TaCoS₅ (Cmcm, no. 63) by r²SCAN+rVV10 -> electronic density of states near the Fermi level (within about 0.4 eV) 0.635 states/eV per atom
Pd2AuMg (P42/mmc) by PET-OMat-S (machine-learned potential) (remark: without LO-TO splitting) -> maximum zone-center phonon frequency (no LO-TO splitting) 307 cm⁻¹
Ba2N6IBr (Pm) by hybrid DFT (HSE06) -> ρ 4.233 g/cm^3, average nearest-neighbor distance 1.960 angstrom, cell length a 5.811 angstrom, b 4.629 angstrom, unit-cell edge length c 8.385 angstrom, angle between the a and c axes of the conventional cell 100.4 deg
Ba₂MnP₂O₈ (C2/m, no. 12), -1.6% biaxial strain in the (001) plane by hybrid DFT (HSE06) -> cell length a 12.01 angstrom, b 5.207 angstrom, unit-cell edge length c 6.954 angstrom, ρ 4.090 g/cm^3, average nearest-neighbor distance 1.741 angstrom, d_min(O–first shell) 1.521 angstrom
Ag₈Li (P-3m1, no. 164) by vdW-DF-cx (remark: doubtful: it includes the strain energy of another functional's geometry) -> formation energy from the elements -0.02 eV atom⁻¹
ordered InP₀.₄As₀.₄Sb₀.₂ (C2, no. 5) by DFT (r2SCAN) -> ρ 5.281 g/cm^3, average nearest-neighbor distance 2.607 angstrom, cell length a 13.64 angstrom, b 6.117 angstrom, unit-cell edge length c 9.651 angstrom, angle between the a and c axes of the conventional cell 134.9 deg
GaBiO (R-3m, no. 166) by GAM -> electronic density of states near the Fermi level (within about 0.2 eV) 0.320 states/eV per atom
C14H12O8S4 (P-1), +2% biaxial strain in the (001) plane, other dimensions held by r²SCAN+D3(BJ) (remark: doubtful) -> hole conductivity effective mass (directional harmonic mean) 2.417 m₀
TiSn₃SSe₇ (P3m1, no. 156) by mBEEF -> conduction-band effective mass 0.84 m₀
AgSbS₂ (Pnma, no. 62), -0.5% biaxial strain in the (010) plane by DFT (r2SCAN) -> hole conductivity effective mass (directional harmonic mean) 1.446 m₀, strain energy E_s 0.276 meV/atom, average of the two in-plane principal stresses (tension taken as positive) -0.350 GPa
Mn4AlC2As (P-6m2), spins ferromagnetic by hybrid DFT (HSE06) -> calculated E_g 0.00 eV
Ca₂Rh₃Pt (R-3m, no. 166), at 5 GPa by DFT (r2SCAN) -> electronic density of states near the Fermi level (within about 0.2 eV) 0.709 states/eV per atom
ordered Ba₀.₅Ca₀.₅AgAs (P-3m1, no. 164), +0.75% uniaxial strain along [11-20] by evGW0@r²SCAN -> calculated E_g 0.30 eV
ZnGaSnBi3 (Imm2) by hybrid DFT (HSE06) -> calculated E_g 0.00 eV
Cu₂SiSe₃ (Cc, no. 9) by hybrid DFT (HSE06) -> calculated E_g 1.42 eV
rock-salt SrO (Fm-3m, no. 225) by MACE-MPA-0 (machine-learned potential) -> K_0 86 GPa [lab value: bulk modulus 91 GPa (NaCl type, mean cation polyhedral modulus, equals crystal's by symmetry)]